- AuGaS2 (Cc): mTASK conduction-band effective mass 0.35 m_0